Computed values

With RPBE on rescaled r2SCAN geometries, we obtain for interstitial C in MoN (space group Pnma) (another low site, C takes a site of N and pushes that atom out, C next to 1 N, host N displaced off the lattice sites, 0.52 Å from the nearest ideal N site) (remark: not checked against measurements) an energy relative to r2SCAN's most stable site (C next to 6 Mo, host N displaced off the lattice sites), without zero-point energy of 0.24 eV.